1. triclinic Lu2 O5 Zr1 (P1): r²SCAN E_f -3.82 eV per atom
2. monoclinic Au2 O5 Pt2 Zr1 (Pm): r²SCAN E_f -1.34 eV per atom
3. monoclinic La2 Te5 Yb2 (P21/m): r2SCAN+rVV10 E_f -1.82 eV per atom
4. orthorhombic Mg2 N4 Si1 Zn2 (Pbca): r²SCAN E_f -0.74 eV per atom
5. triclinic O5 W1 Zn3 (P1): r²SCAN E_f -1.73 eV per atom
6. ThFe (P21/m): GGA-PBEsol E_f -0.04 eV per atom
7. Zr2PtSb4 (P21/m): r2SCAN+rVV10 E_f -0.54 eV per atom
8. tetragonal Fe9 Sn1 (P4/mmm): r²SCAN E_f 0.09 eV per atom